DFT results

compound & space group & system & functional & remark & pair binding energy for Fermi level at the host's own trapped hole's level (positive = bound) [eV] \\
\hline
HfO2 & Pca21 & La on Hf's site next to Ta on Hf's site & hybrid DFT (HSE06) & the host may rearrange around La_Hf–Ta_Hf(+2); the host may rearrange around La_Hf(+2) & -0.05 \\